First-principles data

| Compound | Symmetry | Case | experiment | Method | Remark | Surface energy [J/m²] |
|---|---|---|---|---|---|---|
| Al4 As1 P2 Sb1 | R3m, #160 | (11-20) face, 6.1 Å film | - | r2SCAN+D3(BJ) | doubtful: it includes the strain energy of another functional's geometry | 1.0 |
| HfO2 (hafnium oxide) | P4_2/nmc, #137 | (100) face, 5.4 Å film | - | PW91 | doubtful: it includes the strain energy of another functional's geometry | 1.9 |
| NaBiS2 (sodium bismuth sulfide) | R-3m, #166 | (11-20) face, 4.0 Å film | - | DFT-LDA | doubtful: it includes the strain energy of another functional's geometry | 0.4 |
| wurtzite InAs | - | (10-10) face, 11.2 Å film | InAs (F-43m): surface energy 0.43 J/m² (single crystal, (110) face, indentation) | PBE+D3(BJ) | doubtful: it includes the strain energy of another functional's geometry | 0.6 |
| Ta5NbN6 | P-62m | (10-10) surface, 9.0 Å film | - | PET-MAD-S 1.6 (machine-learned potential) | - | 3.2 |
| rock-salt PbS | Fm-3m | (001) surface, 5.9 Å film | - | PET-MAD-S 1.6 (machine-learned potential) | - | 0.1 |
| Cl4 I2 Li3 Na3 | P2/m, #10 | (110) face, 3.5 Å film | - | DFT (PBEsol) | - | 0.3 |
| In2 N1 P1 | R3m, #160 | (11-20) face, 3.8 Å film | - | SevenNet-l3i5 (machine-learned potential) | - | 0.4 |
| ZrRuP (zirconium ruthenium phosphide) | Pnma, #62 | (010) face, 5.8 Å film | - | PET-MAD-S 1.6 (machine-learned potential) | - | 2.5 |
| intermetallic Ni2Cu5 | C2/m, #12 | (100) face, 8.2 Å film | - | DFT (PBEsol) | - | 2.1 |
| β-Si3N4 | - | (0001) face, 4.4 Å film | Si3N4 (phase not stated): mean surface energy 1.8 J/m² (clean powder) | DFT (PBEsol) | doubtful: it includes the strain energy of another functional's geometry | 3.0 |
| intermetallic CoCu | P6_3/mmc, #194 | (10-10) face, 8.5 Å film | - | SevenNet-0 (machine-learned potential) | - | 1.6 |